First-principles data

Formula & Symmetry & Theory & ε$_∞$ & Index of refraction & Birefringence & sub-gap reflectivity R & Electronic polarizability α$_e$ [Å³ per formula unit] \\
\hline
AlSiTe & No. 166 & HSE06 hybrid DFT & 8.00 & 2.83 & 0.385 & 0.228 & 13.6 \\